Calculated properties

3R graphite (C), -2.4% biaxial strain in the (0001) plane / DFT-LDA / strain energy E_s: 43.37 meV per atom / ⟨σ_∥⟩ (tension positive): -35.53 GPa
CdZn3Se3Te in Pmm2, +1.2% uniaxial strain along [010] / PET-OMat-S (machine-learned potential) / strain energy E_s: 0.710 meV per atom / uniaxial stress (+ tensile, − compressive): 0.713 GPa
4H-SiC, +0.8% uniaxial strain along [11-20] / GGA-PBEsol / strain energy E_s: 0.914 meV per atom / uniaxial stress (+ tensile, − compressive): 3.672 GPa
fluorite-type SrCl2 in Fm-3m, +1.2% biaxial strain in the (111) plane / r²SCAN / strain energy E_s: 0.862 meV per atom / ⟨σ_∥⟩ (tension positive): 0.527 GPa
CsTlO2 in R-3m, -0.75% biaxial strain in the (0001) plane / SevenNet-0 (machine-learned potential) / strain energy E_s: 0.894 meV per atom / ⟨σ_∥⟩ (tension positive): -1.008 GPa
LaCo3Pd2 in Cmmm, -2% uniaxial strain along [010] / MACE-MPA-0 (machine-learned potential) / strain energy E_s: 2.536 meV per atom / uniaxial stress (+ tensile, − compressive): -2.455 GPa
Cr2Co in Fd-3m, -1.5% biaxial strain in the (111) plane, other dimensions held / mBEEF / strain energy E_s: 9.357 meV per atom / ⟨σ_∥⟩ (tension positive): -9.267 GPa
GaAl3As3Sb in P3m1, +2.4% biaxial strain in the (0001) plane, other dimensions held / MS2 / strain energy E_s: 14.13 meV per atom / ⟨σ_∥⟩ (tension positive): 3.702 GPa
LuTaS4 in C2/c, +0.5% uniaxial strain along [001] / optB88-vdW / strain energy E_s: 0.161 meV per atom / uniaxial stress (+ tensile, − compressive): 0.640 GPa
SnGe7Si4 in P1, +1.6% biaxial strain in the (001) plane, other dimensions held / MACE-MPA-0 (machine-learned potential) / strain energy E_s: 6.058 meV per atom / ⟨σ_∥⟩ (tension positive): 2.514 GPa
Cs3KAu2AsP in Pm, +2% biaxial strain in the (001) plane, other dimensions held / GGA-PBEsol / strain energy E_s: 2.972 meV per atom / ⟨σ_∥⟩ (tension positive): 0.680 GPa
Ge5SSeTe3 in Cm, +2% biaxial strain in the (001) plane / r²SCAN / strain energy E_s: 3.238 meV per atom / ⟨σ_∥⟩ (tension positive): 0.965 GPa